Calculated properties

With r²SCAN+rVV10, we obtain for a (001) slab of tetragonal Hg$_4$CdTeSe$_4$ (space group No. 119) a γ$_{surf}$ of 0.24 J/m^2. With r²SCAN, we obtain for monoclinic Sc$_5$TiN$_4$ (space group No. 12) a total magnetic moment per atom of 0.00 μ_B/atom.